* V4Pd (space group #69): DFT (PBEsol) cell volume per atom 13.3 A^3/atom
* GeSeTe (space group C2/m): rVV10 cell volume per atom 29.9 A^3/atom
* NiPd2Tl (space group #123): DFT (PBEsol) cell volume per atom 15.2 A^3/atom
* Hf4ZrS10 (space group C2/m): PET-MAD-S 1.6+D3(BJ) (machine-learned potential) cell volume per atom 22.4 A^3/atom
* Zr3PdNiCuAl3 (space group #174): hybrid DFT (HSE06) cell volume per atom 16.7 A^3/atom
* Ga3SiCPN2 (space group #6): DFT (r2SCAN) cell volume per atom 12.9 A^3/atom
* In4TiVF2Cl8 (space group #139): DFT (PBEsol) cell volume per atom 25.3 A^3/atom
* MgZn2S3 (space group Cmc21): hybrid DFT (HSE06) cell volume per atom 20.9 A^3/atom
* PtCoNi2Si2 (space group #99): vdW-DF2 cell volume per atom 13.1 A^3/atom
* Hg4Zn2Se3Te3 (space group Cm): PET-MAD-S 1.6 (machine-learned potential) cell volume per atom 30.2 A^3/atom
* ordered Hf0.4Zr0.4Ti0.2N (space group #107): DFT (r2SCAN) cell volume per atom 11.4 A^3/atom
* BaMnRhAsP (space group #20): PET-OMat-S (machine-learned potential) cell volume per atom 20.6 A^3/atom
* LaY3N4 (space group #221): MS-B86bl cell volume per atom 15.8 A^3/atom
* BaPt2GeBi (space group #11): r²SCAN+SOC cell volume per atom 23.5 A^3/atom
* ordered HgSe0.2Te0.8 (space group #8): SevenNet-0+D3(BJ) (machine-learned potential) cell volume per atom 34.1 A^3/atom
* Pu2Ni2Sn (space group #127): DFT (PBEsol) (remark: not the ground state) cell volume per atom 18.8 A^3/atom
* SbVS4 (space group #10): r²SCAN+D3(BJ) cell volume per atom 21.0 A^3/atom
* AlGaS2F2 (space group Pm): rVV10 cell volume per atom 19.5 A^3/atom
* YSeS (space group #1): DFT (r2SCAN) cell volume per atom 24.8 A^3/atom
* Cs2KI3 (space group #164): hybrid DFT (HSE06) cell volume per atom 54.7 A^3/atom
* Pt8AgPd3Ge4 (space group #8): DFT (PBEsol) cell volume per atom 15.0 A^3/atom
* Ga2Mg5Bi (space group #139): BEEF-vdW cell volume per atom 22.5 A^3/atom
* KAlSe2 (space group C2/c): hybrid DFT (HSE06) cell volume per atom 31.0 A^3/atom
* Al2Si2P3Br3 (space group #157): HSE06+D3 cell volume per atom 27.7 A^3/atom